Within harmonic transition-state theory on RPBE//rev-vdW-DF2, the reaction Al(N(CH3)2)(dmap)* → Al(dmap)* + N(CH3)2* on Al/Cu-terminated θ-CuAl2(101) (dmap: 1-dimethylamino-2-propoxide) is found to have a log10 of the forward rate constant in s⁻¹ (200 °C) of 8.6, a log10 of the forward rate constant in s⁻¹ (300 °C) of 9.6, a log10 of the forward rate constant in s⁻¹ (400 °C) of 10.3 and a log10 of the backward rate constant in s⁻¹ (300 °C, per site at unit coverages) of 8.3.
Within harmonic transition-state theory on RPBE//rev-vdW-DF2, the reaction Al(acac)(CH3)* → Al(acac)* + CH3* on Al-terminated Ni2Al3(10-11) (acac: acetylacetonate) (remark: only an estimate, as no saddle converged) is found to have a log10 of the forward rate constant in s⁻¹ (200 °C) of 0.2, a log10 of the forward rate constant in s⁻¹ (300 °C) of 2.4, a log10 of the forward rate constant in s⁻¹ (400 °C) of 3.9 and a log10 of the backward rate constant in s⁻¹ (300 °C, per site at unit coverages) of 6.1.
Within harmonic transition-state theory on optB88-vdW//rev-vdW-DF2, *HCOOH → *COOH + *H on C₆H₆*-precovered Mo(321), 1.2 C₆H₆* nm⁻² (cell cross-section 1.67 nm^2) (remark: the same calculation in rev-vdW-DF2 missed its lab check on clean surfaces' barriers) is found to have a log10 of the forward rate constant in s⁻¹ (200 °C) of 10.2, a log10 of the forward rate constant in s⁻¹ (300 °C) of 10.7, a log10 of the forward rate constant in s⁻¹ (400 °C) of 11.0 and a log10 of the backward rate constant in s⁻¹ (300 °C, per site at unit coverages) of 4.2.
Si₃H₈* → SiH₃SiH₂* + SiH₃* on tetragonal WSi₂(112) (Si-terminated) with 9.6 CO/nm² preadsorbed (cell cross-section 1.24 nm^2) was studied in harmonic transition-state theory on RPBE//rev-vdW-DF2 (remark: the surface itself rearranges; the layer rearranges into a lower form than its reference; the layer has a lower arrangement that the search missed; counts from the reactant's rearranged layer; the search may have missed a lower arrangement of the layer; may include a further rebuilding of the surface; the layer is metastable; a lower path may have been missed; no saddle, and the path may rise further; the reactant is unbound in this method, so this means little), where its log10 of the forward rate constant in s⁻¹ (200 °C) equals -18.3, its log10 of the forward rate constant in s⁻¹ (300 °C) equals -12.7 and its log10 of the forward rate constant in s⁻¹ (400 °C) equals -8.7.